Calculated properties

PBEsol predicts that RhCu3 (space group Cmmm) (-0.75% (001) biaxial strain) has an electronic DOS in a window of about ±0.2 eV centered on the Fermi energy of 0.710 states/eV per atom, a mean magnitude of the group velocity on the Fermi surface of 3.936 10⁵ m/s, an E(ε) − E(0) of 1.369 meV/atom and an avg. in-plane stress (+ = tension) of -2.058 GPa.

PBE gives iron(II) orthosilicate (space group I-42m) (remark: not the ground state) an electronic DOS in a window of about ±0.2 eV centered on the Fermi energy of 0.549 states/eV per atom, a spin polarization near the Fermi level of -99.78 % and a largest local spin magnetic moment μ_spin of 3.709 μB. In the lab, Fe2SiO4 (Pnma) shows an ordered moment of 4 μB (for Fe, 4.2 K, Fe I site).

PBE+D3(BJ) predicts that VPtS2Se2 (space group C2/m) has an electronic DOS in a window of about ±0.2 eV centered on the Fermi energy of 0.401 states/eV per atom, a spin polarization near the Fermi level of 65.63 % and a largest local spin magnetic moment μ_spin of 1.242 μB.

WC predicts that WP2 (space group C2/m) has an electronic DOS in a window of about ±0.2 eV centered on the Fermi energy of 0.288 states/eV per atom.